Computed values

* monoclinic InGaAl₂N₄ (space group Cm, monoclinic), +3% [001] uniaxial strain: PET-MAD-S 1.6 (machine-learned potential) average volume per atom 12.0 Å^3/atom
* SiGe5N8 (space group R-3m): GGA-PBEsol effective mass of electrons 0.40 m_0
* Fe5CoB6 (space group Amm2), +3.6% biaxial strain in the (100) plane: WC net magnetic moment μ 0.69 Bohr magnetons per atom
* trigonal TaCrAlC (space group P3̄m1, trigonal), P = 15 GPa: r2SCAN meta-GGA average volume per atom 11.9 Å^3/atom
* monoclinic ScLuF₆ (space group P2/m, monoclinic): PET-MAD-S 1.6 (machine-learned potential) B0 95 GPa
* orthorhombic LuVHg (space group Fmm2, orthorhombic): r2SCAN meta-GGA net magnetic moment μ 0.00 Bohr magnetons per atom
* GeTe, two-dimensional crystal: r2SCAN meta-GGA calculated band gap 0.63 eV
* monoclinic InS (space group C2/m, monoclinic), (010)-plane biaxial strain: +2%: CHGNet 0.3.0+D3(BJ) (machine-learned potential) (remark: doubtful: it relaxed to a cell whose proportions differ from the given one's by over 8%) lowest q = 0 optical phonon frequency ν_opt (minus sign if imaginary) 20.37 cm⁻¹